r2SCAN meta-GGA gives Cd6S3Se2Te (space group C2/m) a density of states within about 0.4 eV of the Fermi energy of 0.119 states/eV per atom. r2SCAN meta-GGA predicts that Ti4O (space group Pm-3m) has a cell length a of 4.147 angstrom, a density ρ of 4.830 g/cm3, a mean nearest-neighbour distance of 2.245 angstrom and a mean separation ⟨d⟩ between oxygen and its 6 closest neighbors of 2.074 angstrom. LDA (VWN)+SOC gives hcp ruthenium (space group P63/mmc) ([1-100] axis strained uniaxially by +1%) a density of states within about 0.2 eV of the Fermi energy of 0.810 states/eV per atom and an average Fermi velocity of 6.437 10⁵ m/s. r2SCAN+D3(BJ) gives Mo2SSe2Te (space group R3m) (-1.2% biaxial strain parallel to (0001)) a calculated lowest direct bandgap of 0.873 eV.